Calculated properties

r2SCAN meta-GGA run on amorphous InGaZnO4 (cooled at 270 K/ps), O atom (bonded to 3 In and 1 Zn; 2.61 Å from the defect) at an O vacancy (charge 0; the missing O was bonded to 1 In and 2 Ga; nearest metals Ga at 1.4 Å, Ga at 1.5 Å, In at 2.3 Å, In at 3.3 Å and In at 3.7 Å) (remark: not checked against measurements; a learned potential made the glass; includes a lasting rearrangement of the glass; with the core hole its sign may differ) finished: ΔE_B(O 1s, initial state) with respect to the pristine-film O average = -0.10 eV, change in the atom's initial-state O 1s binding energy on introducing the defect = 0.25 eV